compound  case  functional  remark  result
a 4-layer stack of BN in Ab Ca Ac Cb stacking  sites lettered from the bottom, anions in capitals  DFT (LDA)  not checked against measurements  lattice constant (fixed at the lone layer's) 2.489 Å; electrostatic potential step (vacuum above minus below) 0.0 mV; out-of-plane 2D polarization (positive upward) 0.000 pC/m
parallel-stacked bilayer MoS2 along the AbA BcB → AbA CaC sliding path  ε_biaxial = -1%, registry given bottom first, anions in caps  optB86b-vdW  not checked against measurements  lattice constant (fixed at the lone layer's with this strain) 3.129 Å; change in the electrostatic potential step (vacuum above minus below) 109.7 mV; switchable 2D polarization (half the magnitude of the change in the vertical dipole per area) 0.486 pC/m; 2D elastic constant C11 of one layer 149.3 N/m; 2D elastic constant C12 of one layer 34.4 N/m